Task: estimate the GW (G0W0 from PBE) result for HBr phase III (Cmc2_1, #36) (+2.4% biaxial strain in the (001) plane).
Answer: calculated electronic band gap 7.27 eV

Task: estimate the r2SCAN+D3(BJ) result for Y2OS2 (P4/nmm, #129) (on the lattice of Bi2OS2).
Answer: isotropic shear modulus μ (Hill approximation) 24.70 GPa, Young's modulus E in the Hill approximation 65.71 GPa, elastic stiffness constant C11 142.7 GPa, elastic stiffness constant C12 28.80 GPa and elastic stiffness constant C13 31.94 GPa

Task: estimate the WC result for CuSrF6 (C2/m, #12) (on the lattice of CaCuF6).
Answer: electronic density of states near the Fermi level (within about 0.2 eV) 0.499 states/eV per atom

Task: estimate the r2SCAN+rVV10 result for V4SeTe7 (P3m1) (on the lattice of Mo4SeTe7).
Answer: total magnetic moment per atom 0.33 μB per atom